Simulation summary

HSE06 ΔSCF on r²SCAN+rVV10 geometries gives a Ru atom (bonded to 4 O) of intact adsorbed RuO4 on Si(110), with one H on each top Si atom (coverage 0.80 per nm²) (remark: its lab check passed, but had no case like this; its calibration, in a metal, may not carry over; at best metastable, as a reacted form is lower; a bond of the surface opens; less sure, as electrons probably drifted into a level that the hole pulls down; functionals disagree widely; less sure for a transition metal in a compound) a Ru 3d5/2 core ionization energy (relative to the vacuum level of the surface with no adsorbate, calibrated using one experimental peak) of 289.41 eV.

RPBE ΔSCF on r²SCAN+rVV10 geometries gives a surface Ru atom (bonded to 9 Ru, and to S of the adsorbate; 0.1 Å above the adsorbate-free surface's top heavy atom) beside intact adsorbed COS on bare Ru(0001) (coverage 0.99 per nm²) (remark: its lab check passed, but had no case like this; at best metastable, as a reacted form is lower) a Ru 3d5/2 core-level binding energy (CLBE, Fermi-level reference, aligned to one measured peak) of 279.72 eV and a Ru 3d5/2 core-level shift with respect to the substrate line of -0.28 eV.